Calculated properties

We ran PBE0-D3(BJ)//ωB97X-D3(BJ) on gaseous CoEt(CO)4 (name: tetracarbonyl(ethyl)cobalt) (remark: not checked against measurements) and found that its anion VDE (rearranged anion structure) is 2.37 eV.

We ran r2SCAN-D4//ωB97X-D3(BJ) on gaseous Ni(CO)3(CNMe) (name: tricarbonyl(methyl isocyanide)nickel) (remark: not checked against measurements) and found that its anion VDE (anion is a weakly bound complex of fragments) is 1.91 eV.